Computed values

Formula; Space group; Functional; Remark; Net magnetic moment [μB per atom]
ScInSe3; P63mc, #186; r²SCAN+rVV10; -; 0.00
Be6P3N; Ia-3, #206; r2SCAN; -; 0.00
SrYAlTiO6; P21; r2SCAN; -; 0.00
VCu2Zn; P4/m, #83; r2SCAN; -; 0.00
Sr2YAlO5; P21/c, #14; r²SCAN+rVV10; -; 0.00
GeWTe3; P312; r²SCAN+rVV10; -; 0.00
Ag2ZrGa; Fm-3m, #225; r2SCAN; -; 0.00
TiSi3; P4/nmm, #129; r2SCAN; -; 0.00
Mn2Au3Si; P21/m; r2SCAN; -; 1.37
CsLiFe2Se4; Pma2; r2SCAN; -; 0.00
TaNb3N6; Pmc21, #26; r2SCAN; -; 0.00
Al2TiS4; I-42d, #122; r²SCAN+rVV10; -; 0.00
Nb2Fe; P42/mnm, #136; r2SCAN; -; 0.00
Si2Sb2Te; P2/c; r²SCAN+rVV10; -; 0.00
LiAlO2; I-42d; r²SCANh; -; 0.00
BaSrZrO4; C2/m, #12; r2SCAN; -; 0.00
Li2SnV2O6; Pnma, #62; r²SCAN+U; -; 0.00
Y4AgGa3; P21/m, #11; r2SCAN; the magnetic order is undecided; 0.19
Zn5CN2; C222, #21; r²SCAN+rVV10; -; 0.00
CdPo; Pnnm; r2SCAN; -; 0.00
zirconium titanate; P21/c, #14; r2SCAN; -; 0.00
bismuth; P-3m1, #164; r²SCAN+rVV10; -; 0.00
Mn2NF; Cmmm; r2SCAN; -; 0.01
CaMnSiO5; C2/c, #15; r²SCAN+U; -; 0.00